Calculated properties

r2SCAN+U gives V3O5 (P-1) an opposite-spin valence band edge below the VBM of 2.46 eV and a CBM offset between the two spin channels of 0.90 eV.